AlLaO₆Ru₂ in No. 31, substitutional yttrium impurity at the lanthanum site (Y_La), 1 in every 4 substituted; WC; average DOS within approximately ±0.4 eV of the Fermi level: 0.611 states/eV per atom
reidite (zirconium(IV) silicate), substitutional lithium impurity at the zirconium site (Li_Zr), 1 in every 8 substituted; HSE (remark: doubtful: it includes the strain energy of another functional's geometry); substitutional energy: 13.66 eV
HgNb₂S₈Tl₅ in No. 5, dopants on nearby sites; rMS-RPBEl (remark: doubtful: it includes the strain energy of another functional's geometry); energy of the pair relative to the two isolated defects: -0.930 eV
I₆InY, neutral iodine vacancy defect (Vac_I) in a sheet, 32-atom supercell; r²SCAN+D3(BJ); VBM depth below vacuum: 5.26 eV